DFT results

Al3Cu2IrHf3 (space group P-62m) | DFT (r2SCAN) | n(Hf 5d) per atom summed over filled states: 3.1 | band center ε_5d − E_F of occupied Hf states: -2.14 eV | n(Ir 5d) per atom summed over filled states: 8.1 | band center ε_5d − E_F of occupied Ir states: -3.35 eV | n(Cu 3d) per atom summed over filled states: 9.6 | band center ε_3d − E_F of occupied Cu states: -3.59 eV
Zr6ZnBi (space group Pm-3) | DFT (r2SCAN) | n(Zr 4d) per atom summed over filled states: 3.2 | band center ε_4d − E_F of occupied Zr states: -1.42 eV | n(Zn 3d) per atom summed over filled states: 9.9 | band center ε_3d − E_F of occupied Zn states: -6.86 eV | n(Bi 6s) per atom summed over filled states: 1.6 | band center ε_6s − E_F of occupied Bi states: -11.98 eV
ordered NiIn0.5Ga0.5 (space group P4/mmm) | DFT (r2SCAN) | n(Ga 4s) per atom summed over filled states: 1.1 | band center ε_4s − E_F of occupied Ga states: -7.60 eV | n(Ga 4p) per atom summed over filled states: 2.4 | band center ε_4p − E_F of occupied Ga states: -4.48 eV
PuNiRbSe3 (space group P21/m) | r2SCAN+rVV10 | n(Rb 4p) per atom summed over filled states: 6.0 | band center ε_4p − E_F of occupied Rb states: -11.23 eV | n(Ni 3d) per atom summed over filled states: 8.7 | band center ε_3d − E_F of occupied Ni states: -2.18 eV | n(Pu 6d) per atom summed over filled states: 2.3 | n(Pu 5f) per atom summed over filled states: 5.2
MgWO6Te (space group R3) | r2SCAN+rVV10 | n(O 2p) per atom summed over filled states: 5.0 | VBM-referenced center of mass of the occupied O 2p partial DOS: -2.60 eV
NbNiRhCu (space group I-4m2) | DFT (r2SCAN) | n(Nb 4d) per atom summed over filled states: 4.3 | band center ε_4d − E_F of occupied Nb states: -3.04 eV | n(Ni 3d) per atom summed over filled states: 8.8 | band center ε_3d − E_F of occupied Ni states: -1.99 eV | n(Rh 4d) per atom summed over filled states: 8.3 | band center ε_4d − E_F of occupied Rh states: -3.05 eV
IrLa2 (space group P42/mnm) | DFT (r2SCAN) | n(La 5d) per atom summed over filled states: 2.0 | band center ε_5d − E_F of occupied La states: -2.19 eV | n(La 4f) per atom summed over filled states: 0.2 | band center ε_4f − E_F of occupied La states: -2.39 eV | n(Ir 5d) per atom summed over filled states: 8.0 | band center ε_5d − E_F of occupied Ir states: -2.91 eV
Sn4Ti6Gd (space group R-3m) | DFT (r2SCAN) | n(Gd 5d) per atom summed over filled states: 2.4 | band center ε_5d − E_F of occupied Gd states: -2.13 eV | n(Gd 4f) per atom summed over filled states: 7.0 | band center ε_4f − E_F of occupied Gd states: -5.30 eV | n(Ti 3d) per atom summed over filled states: 2.9 | band center ε_3d − E_F of occupied Ti states: -1.46 eV
Sr6CaSnB6O18 (space group R-3) | DFT (r2SCAN) | n(Sn 5s) per atom summed over filled states: 0.6 | VBM-referenced center of mass of the occupied Sn 5s partial DOS: -7.65 eV | n(Sn 5p) per atom summed over filled states: 1.0 | VBM-referenced center of mass of the occupied Sn 5p partial DOS: -5.16 eV | n(B 2p) per atom summed over filled states: 1.1 | VBM-referenced center of mass of the occupied B 2p partial DOS: -3.96 eV
Sn2Pd4LaBa (space group P-6m2) | DFT (r2SCAN) | n(Ba 5p) per atom summed over filled states: 6.0 | band center ε_5p − E_F of occupied Ba states: -13.82 eV | n(La 5d) per atom summed over filled states: 1.9 | band center ε_5d − E_F of occupied La states: -2.63 eV | n(La 4f) per atom summed over filled states: 0.2 | band center ε_4f − E_F of occupied La states: -2.19 eV
GaIr3La2Ge4 (space group P-4m2) | DFT (r2SCAN) | n(Ge 4p) per atom summed over filled states: 2.7 | band center ε_4p − E_F of occupied Ge states: -3.72 eV
BaTe3 (space group P-421m) | r2SCAN+rVV10 | n(Ba 5p) per atom summed over filled states: 6.0 | VBM-referenced center of mass of the occupied Ba 5p partial DOS: -13.15 eV | n(Te 5s) per atom summed over filled states: 1.9 | VBM-referenced center of mass of the occupied Te 5s partial DOS: -10.54 eV | n(Te 5p) per atom summed over filled states: 4.5 | VBM-referenced center of mass of the occupied Te 5p partial DOS: -2.12 eV